{"formula": "SSc₂Se(112̄0) surface", "sg": "P6₃/mmc, hexagonal", "case": "thickness t = 3.7 Å", "xc": "DFT (PBEsol)", "specific surface energy [J m⁻²]": 0.95}
{"formula": "O₆PtSr₂Ti(100) surface", "sg": "I4/m, tetragonal", "case": "thickness t = 11.0 Å", "xc": "HISS", "remark": "doubtful: it includes the strain energy of another functional's geometry", "specific surface energy [J m⁻²]": 1.49}
{"formula": "anti-Ruddlesden-Popper I₂Na₄O(100) surface", "case": "thickness t = 9.3 Å", "xc": "DFT (PBEsol)", "specific surface energy [J m⁻²]": 0.27}
{"formula": "Ba₂BiHgSb(100) surface", "sg": "Cmc2₁, orthorhombic", "case": "thickness t = 4.9 Å", "xc": "r²SCAN+D4+SOC", "remark": "doubtful: it includes the strain energy of another functional's geometry", "specific surface energy [J m⁻²]": 0.58}
{"formula": "Co₅MoPt₆(001) surface", "sg": "Immm, orthorhombic", "case": "thickness t = 17.0 Å", "xc": "DFT (PBEsol)", "specific surface energy [J m⁻²]": 2.54}
{"formula": "CuPtW(100) surface", "sg": "P4/nmm, tetragonal", "case": "thickness t = 6.9 Å", "xc": "r²SCAN+rVV10", "specific surface energy [J m⁻²]": 3.03}
{"formula": "Sc3As2", "sg": "Pnma", "case": "(010) surface, 3.9 Å film", "xc": "MACE-MPA-0 (machine-learned potential)", "specific surface energy [J m⁻²]": 1.19}
{"formula": "As₃Ba₂La₄N₂(101) surface", "sg": "I4/mmm, tetragonal", "case": "thickness t = 14.3 Å", "xc": "vdW-DF3-opt2", "remark": "doubtful: it includes the strain energy of another functional's geometry", "specific surface energy [J m⁻²]": 0.79}
{"formula": "B11 AuTi(100) surface", "case": "thickness t = 9.9 Å", "xc": "DFT (PBEsol)", "specific surface energy [J m⁻²]": 2.09}
{"formula": "Bi₂Li₃Nd(101̄0) surface", "sg": "P3̄m1, trigonal", "case": "thickness t = 8.1 Å", "xc": "PBEsol+SOC", "specific surface energy [J m⁻²]": 0.86}
{"formula": "SrPtZn", "sg": "P-6m2", "case": "(11-20) surface, 8.6 Å film", "xc": "HSE12s+SOC", "remark": "doubtful: it includes the strain energy of another functional's geometry", "specific surface energy [J m⁻²]": 0.83}
{"formula": "CoHfRuZr(110) surface", "sg": "F4̄3m, cubic", "case": "thickness t = 9.0 Å", "xc": "DFT (LDA)", "remark": "doubtful: it includes the strain energy of another functional's geometry", "specific surface energy [J m⁻²]": 2.28}
{"formula": "HfNb5C4", "sg": "C2/m", "case": "(100) surface, 19.9 Å film", "xc": "r²SCAN+SOC", "specific surface energy [J m⁻²]": 2.26}
{"formula": "Cu₇Pd₂(0001) surface", "sg": "P3̄1m, trigonal", "case": "thickness t = 12.5 Å", "xc": "hybrid DFT (HSE06)", "remark": "doubtful: it includes the strain energy of another functional's geometry", "specific surface energy [J m⁻²]": 1.35}
{"formula": "Pt₄Sc₅Sn(110) surface", "sg": "P4/mmm, tetragonal", "case": "thickness t = 9.2 Å", "xc": "DFT (r2SCAN)", "specific surface energy [J m⁻²]": 1.06}
{"formula": "Co₆Ru(101̄1) surface", "sg": "R3̄, rhombohedral", "case": "thickness t = 8.3 Å", "xc": "hybrid DFT (HSE06)", "remark": "doubtful: it includes the strain energy of another functional's geometry", "specific surface energy [J m⁻²]": 2.16}
{"formula": "Fe11Si", "sg": "Cmmm", "case": "(010) surface, 5.9 Å film", "xc": "DFT (r2SCAN)", "specific surface energy [J m⁻²]": 2.69}
{"formula": "Sb₂SeY₃(112̄0) surface", "sg": "P3̄m1, trigonal", "case": "thickness t = 4.2 Å", "xc": "N12", "remark": "doubtful: it includes the strain energy of another functional's geometry", "specific surface energy [J m⁻²]": 0.84}
{"formula": "IrV₉(010) surface", "sg": "C2/m, monoclinic", "case": "thickness t = 6.3 Å", "xc": "DFT (PBEsol)", "specific surface energy [J m⁻²]": 2.97}
{"formula": "C54 TiGe2", "sg": "Fddd", "case": "(110) surface, 8.6 Å film", "xc": "DFT (PBEsol)", "specific surface energy [J m⁻²]": 1.85}
{"formula": "AlCu₃Ni(112̄0) surface", "sg": "R3m, rhombohedral", "case": "thickness t = 9.1 Å", "xc": "EAM (force field)", "specific surface energy [J m⁻²]": 1.59}
{"formula": "Ca5Mg", "sg": "P4/mmm", "case": "(110) surface, 11.1 Å film", "xc": "DFT (LDA)", "specific surface energy [J m⁻²]": 0.56}
{"formula": "TaAgS2", "sg": "P63/mmc", "case": "(10-10) surface, 14.2 Å film", "xc": "hybrid DFT (HSE06)", "remark": "doubtful: it includes the strain energy of another functional's geometry", "specific surface energy [J m⁻²]": 1.09}
{"formula": "IrSi₃U(100) surface", "sg": "I4mm, tetragonal", "case": "thickness t = 8.2 Å", "xc": "PET-OMat-S (machine-learned potential)", "specific surface energy [J m⁻²]": 1.32}